Simulation summary

According to BEEF-vdW, In substituting for Al in Mo-Cu-Al compound MoCuAl$_{4}$ (I4/mmm, #139) (1 in every 16 substituted) (remark: doubtful: it includes the strain energy of another functional's geometry) has an energy of substitution of 0.64 eV. According to DFT (r2SCAN), Sr substituting for Ca (15-fold site) in calcium nickel phosphide (Ca$_{2}$Ni$_{12}$P$_{7}$) (P$\bar{6}$, #174) (1 in every 4 substituted) has an energy of substitution of 0.82 eV. According to MACE-MPA-0 (machine-learned potential), Sn substituting for In in rock-salt InAs (Fm-3m) (1 in 16) has an energy of substitution of -0.06 eV. According to rVV10, Zr substituting for Pt in platinum telluride (PtTe) (R$\bar{3}$m, #166) (1 in every 14 substituted) has an energy of substitution of -0.81 eV. At the DFT (r2SCAN) level, Ta substituting for Mo in ordered W$_{0.875}$Mo$_{0.125}$ (R$\bar{3}$m, #166) (1 in every 4 substituted) (remark: doubtful) shows an energy of substitution of -0.58 eV. At the hybrid DFT (HSE06) level, La substituting for Ba (next to 4 Cl and 2 Si) in Ba$_{4}$SiCl$_{4}$ (C2/m, #12) (1 in every 12 substituted) (remark: doubtful: it includes the strain energy of another functional's geometry) shows an energy of substitution of 0.53 eV. According to DFT-PBEsol, Te substituting for As (site 2 of 3) in Ga4Al2PAs5 (R3) (1 in 20) has an energy of substitution of 0.90 eV. At the DFT (LDA) level, As substituting for Te (site 2 of 5) in AlGa$_{3}$SeTe$_{5}$ (Cm, #8) (1 in every 15 substituted) (remark: doubtful: it includes the strain energy of another functional's geometry) shows an energy of substitution of 0.51 eV. At the DFT (r2SCAN) level, P substituting for S (next to 1 Cu and 3 In) in CuInS2 (R3m) (1 in 14) shows an energy of substitution of 0.37 eV. According to SevenNet-l3i5 (machine-learned potential), F substituting for Cl (2-fold site) in potassium sodium iridium chloride (K$_{2}$NaIrCl$_{6}$) (I4/m, #87) (1 in every 18 substituted) has an energy of substitution of -1.26 eV. According to hybrid DFT (HSE06), Sc substituting for Ti in corundum-type Ti2O3 (R-3c) (1 in 16) (remark: doubtful: a missing or small moment may come from starting with too little spin, or none) has an energy of substitution of -0.88 eV. At the PET-OMat-S (machine-learned potential) level, Mn substituting for Fe (site 1 of 4) in Sc-Ti-Fe compound ScTi$_{3}$Fe$_{8}$ (R3m, #160) (1 in every 24 substituted) shows an energy of substitution of 0.20 eV.